We ran DLPNO-CCSD(T)/CBS//B3LYP-D4 plus ωB97M-V/SMD solvation on the aqueous-phase reaction between H2O2 and SiH(GeH3)(SiH3)2 forming H2O and Si(OH)(GeH3)(SiH3)2 (1 mol dm⁻³ in pure water, undissociated forms, no explicit solvent) (remark: checked against only a few measurements) and found that its Gibbs energy of reaction at 25 °C is -403.5 kJ/mol.

When an In atom (neighbours O at 2.06, 2.08, 2.18 and 2.25 Å; nearest metal In at 3.05 Å; 1.88 Å from the defect) at an O vacancy (charge +1; the missing O was bonded to 2 In and 1 Ga; nearest metals In at 1.9 Å, In at 2.2 Å, Ga at 2.9 Å, Ga at 3.2 Å and Zn at 3.2 Å) in low-density a-InGaZnO4 (ρ = 5.53 g/cm³) is calculated with LAK on r2SCAN geometries (remark: not checked against measurements; a learned potential made the glass; the isotropic part lacks core polarization; this form is never the stable one in HSE06), the isotropic ¹¹⁵In hyperfine coupling is 1562 MHz, the principal ¹¹⁵In hyperfine value (smallest in size) is 1485 MHz, the principal ¹¹⁵In hyperfine value (middle in size) is 1490 MHz and the principal ¹¹⁵In hyperfine value (largest in size) is 1712 MHz.

When the reaction Ru(acac)2(CO)2* → Ru(acac)2(CO)* + CO* on Al-terminated RuAl(100) precovered with 1.9 acac per nm² (1.61 nm² cell, acac: acetylacetonate) is calculated with RPBE//rev-vdW-DF2 (remark: the barrier may be too high, as the path starts above the reactants' lowest state; the saddle has no imaginary mode on a rigid slab; any barrier to entering the layer is left out), the energy of the transition state relative to the gas-phase reactant is 1.52 eV.

We ran harmonic transition-state theory on r2SCAN+rVV10//rev-vdW-DF2 on the surface reaction Mo(N(CH3)2)2(ads) → Mo(N(CH3)2)(ads) + N(CH3)2(ads) on Mo(110) (remark: the same calculation in rev-vdW-DF2 missed its lab check on barriers) and found that its log10 of the forward rate constant in s⁻¹ (200 °C) is 2.8, its log10 of the forward rate constant in s⁻¹ (300 °C) is 4.7, its log10 of the forward rate constant in s⁻¹ (400 °C) is 5.9 and its log10 of the backward rate constant in s⁻¹ (300 °C, per site at unit coverages) is 9.3.

When H2O/aminated m-HfO2(001) (3.8 μ-NH2 and 3.8 μ-OH per nm²) (not dissociated, surface concentration 0.95E14 cm-2) is calculated with RPA+rSE@PBEsol//r2SCAN+rVV10 (remark: not checked against measurements; the surface is metastable, as it has a lower form; at best metastable, as a reacted form is lower in r2SCAN+rVV10), the adsorption energy (negative if bound) is -0.88 eV.

We ran collision theory for hard spheres 5 Å across on the exchange reaction TaI5(g) + Zn(C2H5)2(g) → Ta(C2H5)I4(g) + Zn(C2H5)I(g) (remark: not checked against measurements; no saddle was found, and the real rate may be far lower) and found that its log10 of an upper bound on the rate constant in cm³ molecule⁻¹ s⁻¹ (100 °C, high-pressure limit) is -9.7, its log10 of an upper bound on the rate constant in cm³ molecule⁻¹ s⁻¹ (200 °C, high-pressure limit) is -9.6, its log10 of an upper bound on the rate constant in cm³ molecule⁻¹ s⁻¹ (300 °C, high-pressure limit) is -9.6 and its log10 of an upper bound on the rate constant in cm³ molecule⁻¹ s⁻¹ (400 °C, high-pressure limit) is -9.5.

We ran r2SCAN+rVV10 on the reaction BuNH2* → BuNH2 at a full inhibitor layer of butylamine (bound by BuNH2 + OH* → C4H10N* + H2O; 3.6 per nm²) on amorphous Al2O3 surface bearing 7.2 OH groups per nm² (lateral cell area: 1.11 nm²) (remark: this method missed its lab check on layers' densities and losses; one patch of a glass that a learned potential made; other bonds change too; the slab has a lower form) and found that its reaction energy (to the separated products) is 1.09 eV.

When the reaction Al(CH3CH(CH3)O)(N(CH3)2)2* → Al(CH3CH(CH3)O)(N(CH3)2)* + N(CH3)2* on Al-terminated γ-TiAl(110) is calculated with rev-vdW-DF2 (remark: this method puts whole depositions too far uphill), the reaction energy (each species adsorbed separately) is 0.14 eV.

When the reaction of [Zn(H2O)6]²⁺ with NCS⁻ in water to give [Zn(NCS)(H2O)5]⁺ and H2O (ligand, in any protonation state: thiocyanate) is calculated with ωB97M-V/SMD//B3LYP-D4 with 12 explicit outer waters plus a DLPNO-CCSD(T) correction found without them (remark: the same calculation in ωB97M-V/SMD missed its lab check; the method's mean absolute error on like measurements is 2.3 log units), the log10 of the binding constant at 25 °C is 3.0.

We ran LDA on Er-substituted GaN in the zinc blende structure, with an Er cation site fraction of 50% (no applied stress, one SQS realization with cell contents Ga24Er24N48) (remark: not checked against measurements) and found that its lattice constant a is 4.789 Å.

When an O atom (bonded to 3 In and 1 Zn; 3.21 Å from the defect) at an O vacancy holding two H (charge 0; as two H on metals; the missing O was bonded to 2 In and 1 Zn; nearest metals In at 2.1 Å, In at 2.1 Å, Zn at 2.2 Å, In at 3.2 Å and Zn at 3.2 Å) in non-crystalline In–Ga–Zn oxide with [In]:[Ga]:[Zn] = 5:1:3 is calculated with r2SCAN (remark: such values missed their lab check; a learned potential made the glass), the quadrupole coupling C_Q of ¹⁷O is 3.24 MHz and the field-gradient asymmetry η is 0.76.

We ran r2SCAN on a Ga atom (neighbours O at 1.87, 1.88, 1.91 and 2.08 Å; H at 1.77 Å; nearest metal In at 3.11 Å; 1.77 Å from the defect) at interstitial H (charge -1; as H on metal; nearest metals Ga at 1.8 Å, In at 1.8 Å, Zn at 2.9 Å, In at 3.0 Å and In at 3.3 Å) in amorphous In-Ga-Zn oxide (In:Ga:Zn = 3:1:2) (remark: not checked against measurements; a learned potential made the glass; usually not the lowest form at this charge; without the cell's charged background, about 0.2 eV higher per unit of positive charge; with the core hole its sign may differ) and found that its initial-state Ga 1s binding-energy shift (relative to its element's mean in the defect-free film) is 0.36 eV and its initial-state Ga 1s binding-energy shift (relative to the same atom without the defect) is 0.02 eV.

When an O atom (bonded to 2 Ga and 1 Zn; 3.36 Å from the defect) at an O vacancy holding one H (charge -1; as H on metal; the missing O was bonded to 3 Ga; nearest metals Ga at 1.8 Å, Ga at 2.0 Å, Ga at 2.3 Å, In at 2.8 Å and Ga at 2.9 Å) in non-crystalline In–Ga–Zn oxide with [In]:[Ga]:[Zn] = 1:4:1 is calculated with HSE06 on r2SCAN geometries (remark: such values missed their lab check; a learned potential made the glass; metals trap two of the electrons, and in HSE06 such forms are almost never as stable as charge +1; includes a lasting rearrangement of the glass), the quadrupole coupling C_Q of ¹⁷O is 4.58 MHz.

When the reaction SiCl2SiCl3* → SiCl3* + SiCl2* on Si-terminated NiSi2(111) is calculated with harmonic transition-state theory on rev-vdW-DF2 (remark: this method missed its lab check on barriers; further bonds break past the saddle), the log10 of the forward rate constant in s⁻¹ (200 °C) is 6.9, the log10 of the forward rate constant in s⁻¹ (300 °C) is 7.9, the log10 of the forward rate constant in s⁻¹ (400 °C) is 8.6 and the log10 of the backward rate constant in s⁻¹ (300 °C, per site at unit coverages) is 5.4.

When the bond-breaking step Al(CH3CH(CH2)CH3)Br2_ads → Al(CH3CH(CH2)CH3)Br_ads + Br_ads on the Al/Sc-terminated Al3Sc(111) slab is calculated with RPBE//rev-vdW-DF2 (remark: this method puts whole depositions too far uphill), the reaction energy (each species adsorbed separately) is -0.22 eV.

When hydrogen abstraction from HCOOH* by acac*, yielding HCOO* and Hacac*, on Ru(10-11) (Hacac: acetylacetone (enol), acac: acetylacetonate) is calculated with harmonic transition-state theory on r2SCAN+rVV10//rev-vdW-DF2 (remark: the same calculation in rev-vdW-DF2 missed its lab check on barriers), the log10 of the forward rate constant in s⁻¹ (200 °C, per site at unit coverages) is 8.9, the log10 of the forward rate constant in s⁻¹ (300 °C, per site at unit coverages) is 9.9, the log10 of the forward rate constant in s⁻¹ (400 °C, per site at unit coverages) is 10.7 and the log10 of the backward rate constant in s⁻¹ (300 °C, per site at unit coverages) is 8.7.

When an isolated Cu adatom at an Ge-alloyed A-type step edge on Cu(111) (Ge in alternate edge sites) is calculated with transition-state theory on RPBE with r2SCAN+rVV10's prefactor (remark: the same calculation in r2SCAN+rVV10 missed its lab check on barriers; the added element's arrangement is assumed), the rate per path of hopping along the step's foot (25 °C) is 5.3e+07 s⁻¹, the rate per path of hopping along the step's foot (100 °C) is 5e+08 s⁻¹, the rate per path of hopping along the step's foot (250 °C) is 6.6e+09 s⁻¹ and the rate per path of hopping along the step's foot (400 °C) is 2.7e+10 s⁻¹.

When the reaction NH2* + iPrOH → OiPr* + NH3 (iPrOH = isopropanol) on amorphous Si3N4 with 4.3 NH2 and 4.3 NH per nm² (1.16 nm² cell, gas at 10 Pa) is calculated with transition-state theory on ωB97M-V//r2SCAN+rVV10 (remark: r2SCAN+rVV10 missed its lab check on sticking probabilities; its edge-sharing tetrahedra may be unusually reactive; one patch of a glass that a learned potential made; the slab has a lower form; with estimated vibrations), the log10 of the rate constant of the reaction from the adsorbed state in s⁻¹ (250 °C) is -4.0.

When an In atom (bonded to 5 O at 2.05 to 2.18 Å) in non-crystalline In–Ga–Zn oxide with [In]:[Ga]:[Zn] = 1:1:2 (defect-free quenched configuration #2) is calculated with r2SCAN (remark: such values missed their lab check, which had only other elements; a learned potential made the glass), the quadrupole coupling C_Q of ¹¹⁵In is 329 MHz and the field-gradient asymmetry η is 0.35.

When a free pair of neutral gallium and palladium atoms (lowest-energy state found, zero impact parameter, as a function of c.m. collision energy) is calculated with scalar-relativistic PBE0 (remark: not checked against measurements), the distance of closest approach (at 1000 eV) is 0.621 Å and the distance of closest approach (at 3000 eV) is 0.4497 Å.

When SiH3(NMe2) adsorbed on Si(100)-(2×1), with one OH and one H on each dimer, and every OH on the same side of the row (not dissociated, surface concentration 0.85E14 cm-2) is calculated with r2SCAN+rVV10, the deformation energy of the surface is 0.14 eV, the deformation energy of the adsorbate is 0.12 eV, the interaction energy of the deformed adsorbate and surface is -0.88 eV and the nonlocal dispersion term of the adsorption energy is -0.28 eV.

We ran ωB97M-V//ωB97X-D3(BJ) on the gas-phase dissociation SiHFI2⁻ → SiHI2 + F⁻ (remark: not checked against measurements) and found that its dissociation energy at 0 K is 4.15 eV.

When the gas-phase reaction HfCpCl3 + SiF(OSiH3)3 → HfCl3F + Si(OSiH3)3(cyclo[CHCHCHCHCH]) (second reactant: a molecular model of a fluoride; surface modeled: silica) is calculated with PBE0-D3(BJ)//ωB97X-D3(BJ) (remark: not checked against measurements), the reaction enthalpy at 298 K is 111.8 kJ/mol.

When a vacancy of N in wurtzite GaN in P63mc (net spin 0 μB at charge +1 and 1 μB at charge 0) is calculated with DD-r2SCAN (remark: such values missed their lab check), the relaxation energy (charge +1, from the geometry of charge 0) is 0.82 eV, the Huang Rhys factor (charge +1, from the geometry of charge 0) is 28, the effective phonon energy (charge +1, along the +1/0 configuration coordinate) is 25 meV, the effective phonon energy (charge 0, along the +1/0 configuration coordinate) is 25 meV and the emission width at 0 K (hole capture at charge 0) is 0.41 eV.